Simulation summary

| compound | symmetry | system | theory | remark | result |
|---|---|---|---|---|---|
| Ga3AlPAs3 | Pmm2, orthorhombic | biaxial ε_∥ = +1.5%, (001) plane | SevenNet-0 (machine-learned potential) | - | volume 23.2 Å³ per atom |
| Sc4InGaN6 | C2/m, monoclinic | - | GGA-PBEsol | - | bulk modulus 206 GPa |
| ZnSiN2 | P3m1 | at 3 GPa | mTASK | - | computed band gap 1.95 eV |
| Pd2In3 | P-3m1 | -2.4% biaxial strain in the (0001) plane | GGA-PBEsol | doubtful: the k-mesh, or the interpolation on it, may be too coarse; without LO-TO splitting | highest zone-center phonon 196 cm⁻¹ |